Computed values

Calculations on LiTl3MnCl6 [R-3m] with r2SCAN+U+rVV10 yield a V/N of 27 Å3/atom.
With GGA-PBE, we obtain for hexagonal Ti2BS [P63/mmc] (spin-restricted) a calculated band gap of 0.0 eV.